First-principles data

1. Si0.5Ge0.5(100), with OH on each dimer's Si and H on its Ge, on alternate sides of the row, etch step (*GeH)(*Si)2Si(OH) + HCl(g) → (*GeH)(*Si)2SiCl + H2O(g) (HCl replacing OH), at the Si that starts bonded to O at 1.66, Si at 2.35, Si at 2.36 and Ge at 2.47 Å, whose 1.66 Å bond breaks, 1.22 nm² cell: r2SCAN+rVV10 (remark: one random arrangement of the alloy) equilibrium length of the product's new Si-Cl bond 2.09 angstrom